Simulation summary

an Ag1 Cd8 Mg2(112) slab (P4/mmm) was studied in r2SCAN, where its surface energy σ equals 0.59 J/m^2. Within r2SCAN, a Ge1 K1 P1(10$\bar{1}$1) slab (P6$_{3}$mc) (remark: may be polar) is found to have a surface energy σ of 0.55 J/m^2. a Nb1 Ni9 Sc2(10$\bar{1}$0) slab (P6$_{3}$/mmc) (treated as non-magnetic) was studied in r2SCAN, where its surface energy σ equals 2.28 J/m^2. Within r2SCAN, a Mn1 Pt2 Se6(20$\bar{1}$) slab (C2/m) is found to have a surface energy σ of 0.04 J/m^2.